silicon (Si), Hf_i, charge +1, spin 3/2, about Td symmetry, nucleus: Si with 4 Si at 2.34 to 2.46 Å and 1 Hf at 2.80 Å, 2.8 Å from the atom with the most spin, mean of 6 alike
functional: HSE06 hybrid DFT
integrated spin magnetization in the atom's Voronoi volume: 0.151 electrons
atomic s spin population ρs (PAW sphere): 0.001 electrons
p-projected spin magnetization within the atom's PAW sphere: 0.037 electrons
d-orbital spin population in the atom's PAW sphere: 0.004 electrons

NiAl(110) with 1.1 chlorine atoms per square nanometre on the terrace, etch step *AlCl + *Cl → AlCl2(g) (the Al is an adatom, and takes Cl from the terrace), 0.92 nm² cell
functional: r²SCAN+rVV10
transition-state Bader charge of the reacting Cl atom: -0.78 e

indium(III) phosphide (InP), Vac_In-H_i associate, charge -2, C3v symmetry, local vibrational mode: the 2nd highest of 3, a bend or wag of H across its bond to P, 2-fold degenerate
functional: r2SCAN meta-GGA
fraction of the mode's kinetic energy localized on the defect's H atom: 0.94
squared amplitude of the normalized mass-weighted eigenvector on a P atom 1.42 Å from the defect H: 0.06

As-site-doped GaAs (F-43m) with 6.9×10²⁰ Ge atoms per cm³ (3.12% of that sublattice), periodic array of neutral dopants, at the undoped r2SCAN lattice, no spin-orbit coupling
functional: r2SCAN meta-GGA
remark: the same calculation in HSE06 missed its lab check
increase in the optical gap ΔEg,opt (undoped host, rigid bands, equal hole density): 0.417 eV
optical mass m_opt of the pristine host in the rigid-band approximation (RBA) at equivalent hole doping: 0.409 m_e
bare plasma frequency ωp of the pristine host under rigid-band p-type doping to the same carrier density: 1.52 eV

tetragonal (P4mm) KNbO3(001) sandwiched between short-circuited Au(001) electrodes, 17 cation planes thick, ending in KO, fcc Au strained to fit the film, abrupt single-domain model
functional: r²SCAN+rVV10
remark: not checked against measurements; a band edge is near the Fermi level in r2SCAN+rVV10, so carriers may spill into the film
P⊥(mid-film)/P⊥(bulk): 85 %

Ti-doped layered hexagonal Al0.75Sc0.25N with charge-compensating cation vacancies (Ti on 18.8%, vacancies on 6.25% of cation sites), layers held flat, stress-free, one quasi-random Al24Sc12Ti9N48 cell
functional: DFT-LDA
remark: not checked against measurements
a-axis lattice parameter: 3.407 Å
cell length c: 4.234 Å

dissociation step *CHCHC → *CHC + *CH on the (100) facet of TiN terminated by both N and Ti
functional: r²SCAN+rVV10//rev-vdW-DF2
remark: not checked against measurements
surface reaction energy ΔE, each adsorbate in its own cell: 1.26 eV

gallium antimonide (GaSb) (space group F-43m), APB on (110), under 2% tensile biaxial strain in the plane, repeated every 30 Å
functional: HSE06 on r²SCAN geometries
remark: not checked against measurements; the cell has little or no gap
theoretical band-gap shrinkage: 0.132 eV
valence band maximum relative to that of the perfect crystal: 0.130 eV
conduction band minimum relative to that of the pristine bulk: -0.002 eV
theoretical bandgap of the fault-free crystal: 0.364 eV

the gas-phase dissociation GaCl(OH)2 → GaCl(OH) + OH
functional: CCSD(T)//ωB97X-D3(BJ)
remark: not checked against measurements
BDE(0 K): 4.40 eV

amorphous Ga-Zn oxide (Ga:Zn = 1:5), O atom (bonded to 4 Zn; 3.00 Å from the defect) at an O vacancy holding one H (charge -1; as H on metal; the missing O was bonded to 1 Ga and 2 Zn; nearest metals Zn at 1.8 Å, Zn at 2.1 Å, Zn at 2.7 Å, Zn at 2.7 Å and Ga at 2.9 Å)
functional: r2SCAN meta-GGA
remark: not checked against measurements; a learned potential made the glass; metals trap two of the electrons, and in HSE06 such forms are almost never as stable as charge +1; without the cell's charged background, about 0.2 eV higher per unit of positive charge; with the core hole its sign may differ
initial-state contribution to the O 1s binding energy shift from the average over O atoms in the defect-free film: -0.12 eV
ΔEB(O 1s, initial state) with respect to the same site in the defect-free cell: 0.02 eV

low-density a-InGaZnO4 model with ρ = 5.24 g·cm⁻³, O atom (neighbours Zn at 1.95 Å (which has 4 O), Zn at 1.97 Å (4 O), In at 2.12 Å (6 O), In at 2.37 Å (6 O); 2.49 Å from the defect) at interstitial H (charge 0; as H on metal; nearest metals Zn at 1.8 Å, In at 2.4 Å, Zn at 2.6 Å, In at 2.7 Å and Zn at 2.8 Å)
functional: LAK on r²SCAN geometries
remark: a learned potential made the glass; the structure isn't a minimum in HSE06; this form is never the stable one in HSE06
isotropic component of the ¹⁷O hyperfine tensor: -37.1 MHz
smallest-magnitude ¹⁷O A-tensor principal component: -19.7 MHz
oxygen-17 principal hyperfine parameter A of intermediate magnitude: -20.0 MHz
¹⁷O hyperfine tensor eigenvalue of greatest magnitude: -71.7 MHz

CH3N(CH3)CH2CN(CH)CH3 on the Al/Co-terminated (110) surface of CoAl
functional: RPBE//rev-vdW-DF2
remark: the same calculation in rev-vdW-DF2 missed its lab check
energy of formation from CH4(g), NH3(g) and H2(g): 8.41 eV

4H-silicon carbide, N_C-Vac_Si associate, 4H polytype, charge -1, Cs symmetry
functional: RPBE at r²SCAN's lattice
interatomic distance d_N–Si from the defect N, averaged over 3 adjacent Si atoms: 1.773 Å

two-atom system of uncharged Si and Ga in free space, lowest electronic state found, classical scattering by the repulsive part of the potential, by centre-of-mass energy
functional: scalar-relativistic CCSD(T)
remark: not checked against measurements
diffusion cross-section Q⁽¹⁾ at E = 100 eV: 3.07 Å²

MgIr2 (space group P63/mmc), r2SCAN structure
functional: LAK
vF (Fermi-surface average): 4.55 ×10⁵ m/s

the gas-phase ion-pair formation e⁻ + AlMe(iPr) → AlMe⁺ + iPr⁻ + e⁻
functional: ωB97M-V//ωB97X-D3(BJ)
remark: not checked against measurements
thermochemical onset at 0 K: 9.32 eV

Q³ α-cristobalite SiO2(101) surface (4.9 SiOH nm⁻²), band of the Hf-O stretch of O bonded to C and Hf (2 modes per cell) at the reacting site after the step O-H* + Hf(OMe)4 → O-Hf(OMe)3* + MeOH, 1.6 nm² cell
functional: r²SCAN+rVV10
remark: not checked against measurements; the product may have lower forms; less sure, as it couples to atoms that were held
out-of-plane IR intensity per cell: 28 km/mol

aqueous cleavage of the Si-O bond of Si(CH=CH2)(OH)2-OSiH3 (a cluster model of a low-k film or a silane's monolayer) by acid hydrolysis with H3O⁺, 3 further explicit waters, etchant at 1 mol/L, associative path
functional: ωB97M-V/C-PCM//B3LYP-D4
remark: this method missed its lab check; the change with temperature is unreliable; a structure keeps a stray imaginary mode; probably too high, as the hydronium must stay beside the bond
log₁₀(k_TST/s⁻¹) per bond (80 °C, [etchant] = 1 M): -1.8
log₁₀(k_TST/s⁻¹) per bond (160 °C, [etchant] = 1 M): -0.9

gaseous [AlMe2(OEt)]2
functional: PBE0-D3(BJ)
central-atom-to-ligand Al-C distance: 1.957 Å
central-atom-to-ligand Al-O distance: 1.853 Å
q_IAO of the central Al: 1.23 e
q_Bader(Al), central atom: 2.41 e
through-space distance between the two central atoms: 2.809 Å

single Cu adatom on W(1 ML, pseudomorphic)/Ta(110)
functional: r²SCAN+rVV10
remark: this method missed its lab check on metal adatoms; the added element's arrangement is assumed
adatom adsorption energy, E_ads = E(slab+atom) − E(slab) − E(atom): -3.862 eV

the product complex of the gas-phase ligand exchange Pt(MeCp)(CH3)3 + BH3 → PtH(MeCp)(CH3)2 + BH2CH3, singlet
functional: ωB97X-D3(BJ)
Pt-C bond length (bond that breaks during the reaction): 3.71 Å
bond order (Mayer) of the Pt–C bond broken on going from reactants to products: 0.00
B-H bond length (bond that breaks during the reaction): 1.60 Å
bond order (Mayer) of the B–H bond broken on going from reactants to products: 0.21
r_Pt–H (bond formed during the reaction): 1.58 Å
Mayer bond index of the Pt-H bond that the reaction creates: 0.65

rhodium aluminide (RhAl) (space group Pm-3m), isolated [100] wire in vacuum, 1.16 nm in diameter,, 24 atoms per repeat, as Al12Rh12
functional: r2SCAN meta-GGA
N_broken/N_bulk for bonds no longer than 3.09 Å in the ideal cut: 22 %
fraction of undercoordinated atoms in the ideal bulk-cut structure: 67 %

wurtzite GaN doped with 33.3% Sc on the cation sites, (0001) film at +2% biaxial strain, one quasi-random Ga32Sc16N48 cell
functional: r2SCAN meta-GGA
remark: the same calculation in HSE06 missed its lab check
theoretical VBM–CBM gap (counting any defect levels): 2.64 eV

reaction SiC* → C* + Si* on Si-terminated C54-TiSi2(111)
functional: harmonic transition-state theory on r²SCAN+rVV10//rev-vdW-DF2
remark: the same calculation in rev-vdW-DF2 missed its lab check on barriers
log10(k1/s⁻¹), forward step, T = 200 °C: -1.6
log10(k1/s⁻¹), forward step, T = 300 °C: 0.9
log10(k1/s⁻¹), forward step, T = 400 °C: 2.7